rev-vdW-DF2 predicts that CH₂OH on Ru(0001) with 5.9 preadsorbed O atoms per nm² (1.02 nm² of surface per periodic cell) has a nearest surface Ru distance from adsorbate C of 2.13 Å, a nearest surface Ru distance from adsorbate O of 2.20 Å, a C-H bond length of the adsorbed species of 1.10 Å, a C-O bond length of the adsorbed species of 1.48 Å and an O-H bond length of the adsorbed species of 0.98 Å.
r²SCAN+rVV10 gives CO on the bare RuO₂(110) surface (molecular adsorption, coverage 0.85 nm⁻²) (remark: the slab's magnetism is unchecked; the slab's magnetism is probably much exaggerated) a minimum C-Ru distance between adsorbate C and surface Ru of 1.88 Å and a largest change in C-O bond length on adsorption of 0.015 Å.
rev-vdW-DF2 gives the adsorbate cyclo[CCHCHCHCHCH] on a RuAl(110) slab with Al and Ru both in the terminating layer a nearest surface Ru distance from adsorbate C of 2.11 Å, a nearest surface Al distance from adsorbate C of 2.14 Å, a nearest surface Ru distance from adsorbate H of 1.98 Å, a longest C-C bond length in the adsorbate of 1.49 Å and a C-H bond length of the adsorbed species of 1.14 Å.